| Formula | Space group | Method | Mixing energy relative to Li2ZnSiSe2Te2 and Li2ZnSiS2Te2 in the C2 structure [meV per atom] |
|---|---|---|---|
| Li2ZnSiSeSTe2 | P1 | HSE06 | 1.298 |